First-principles data

formula & space group & system & theory & remark & result \\
\hline
trisilicon tetranitride & - & silicon recoil atom, β-Si$_{3}$N$_{4}$ type, site 4-fold coordinated by N, 182-atom simulation cell at 0 K, initial velocity ≈3° from one atom-to-neighbor bond vector, 3° from head-on with a bonded atom and 90° from the c-axis, N lying 1.7 Å along the initial line of flight and 0.1 Å off it & r2SCAN molecular dynamics & not checked against measurements & stored energy of the relaxed damage for a recoil energy of 22.6 eV 9.28 eV; stored energy of the relaxed damage for a recoil energy of 24.8 eV 9.28 eV \\
aluminum(III) oxide & - & oxygen recoil atom, corundum lattice, 190-atom box at 0 K, 35.7 eV transferred to an atom with 4 bonds to Al, knocking it away from a bond partner roughly 3° off their bond line, 45° from heading straight at a bonded atom, inclined 60° to the c-axis, O atom 4.5 Å ahead lying 1.0 Å off the initial line of flight, single simulation & RPBE on r2SCAN geometries & not checked against measurements & excess energy of the relaxed damaged cell over the undamaged cell 11.22 eV \\
carborundum & #216 & carbon recoil atom, one 29.7 eV recoil event along [-0.08 -1 -0.75] in a 184-atom cell at 0 K, 4-fold coordinated by Si, launched 33° from the vector to a bonded neighbour, initial line of flight passing 0.5 Å from the C atom 3.0 Å ahead & HSE06 on r2SCAN geometries & not checked against measurements & excess energy of the relaxed damaged cell over the undamaged cell 6.32 eV \\
silicon(IV) oxide & - & oxygen recoil atom, α-quartz type, PKA coordinated by 2 Si, 180-atom supercell, 0 K, recoil direction [-0.78 1 -0.22 -0.16], 89° from the direction to a bonded neighbor, impact parameter 0.8 Å with the O atom 3.5 Å ahead, PKA energy 13.1 eV, single trajectory & PBEsol on r2SCAN geometries & not checked against measurements & excess energy of the relaxed damaged cell over the undamaged cell 7.45 eV \\
AlN & P63mc & recoiling Al atom, wurtzite structure, bonded to 4 N, 192-atom cell at 0 K, kicked along [-0.7 1 -0.3 0.12], 50° from pointing at a bonded neighbour, on a line that passes 0.8 Å from the Al atom 3.0 Å ahead, one trajectory after a recoil of 39.1 eV & HSE06 on r2SCAN geometries & not checked against measurements & excess energy of the relaxed damaged cell over the undamaged cell 11.55 eV \\
magnesium monoxide & #225 & magnesium recoil atom, individual trajectory, 184-atom cell, T = 0 K, struck atom bound to 6 O atoms and given 117 eV of kinetic energy, directed about 3° from [100] and 3° from the direction of a bonding partner, O atom 2.1 Å forward along the recoil axis at a lateral offset of 0.1 Å & r²SCAN & not checked against measurements & excess energy of the relaxed damaged cell over the undamaged cell 9.90 eV \\